Simulation summary

formula	symmetry	system	functional	calculated VBM–CBM gap [eV]
WAs2	C2/m	-	r2SCAN+SOC	0.0
BaPtAl2	R3m	(11-20) surface, 10.9 Å thin film	r2SCAN	0.0
PdNiGe	P-62m	(10-10) surface, 16.1 Å film	HSE06	0.0
HfMoSi4	P4/mmm	(110) surface, 6.8 Å film	HSE06	0.0
Ca4In2O	I4_1/amd	(001) surface, 13.7 Å thin film	HSE06	0.0
WSTe	F-43m	-	v2-sregTM	0.0
ScZr2Zn6	P6/mmm	-	LDA	0.0
RbBi2Br7	P-1	(110) surface, 12.7 Å thin film	vdW-DF3-opt1	2.3
RuInPb	Imma	-	HSE06	0.0
nickel(II) selenide	P4_2/mnm	(110) surface, 9.1 Å thin film	PBEsol+DMFT	0.0
Mn2CoZn	P4mm	-	HSE06	0.0
B2 ScAg	Pm-3m	(110) surface, 7.2 Å film	PBEsol	0.0